decomposition SiH2OCH(CH3)2* → CH3CH(CH3)O* + SiH2* on Si/Ti-terminated C54-structured TiSi2(131) (axes a < b < c) by RPBE//rev-vdW-DF2 (remark: not checked against measurements) → ΔE_r (each adsorbed species calculated separately) -0.49 eV
SiO2/4H-SiC(11-20), Si atom (bonded to 2 O at 1.64 to 1.66 Å, 1 C at 1.97 Å and 1 Si at 2.52 Å; 1.3 Å from the defect's centre; 0.8 Å into the amorphous SiO2 from the interface) at an O vacancy with added H (charge -1; 0.8 Å into the amorphous SiO2 from the interface) in a stack by r2SCAN ΔSCF on HSE06 geometries (remark: atoms' shifts narrowly missed their lab check; one small model of the interface; its carriers may lie in a trap of the stack's own; the passivant doesn't stay bonded at the defect; the frozen core made Si's shifts 12% too large in test molecules) → Si 2p chemical shift relative to the same atom in the absence of the defect -1.31 eV